* LuGaAl2O6 (space group R3m): LDA volume per atom 10.3 Å³ per atom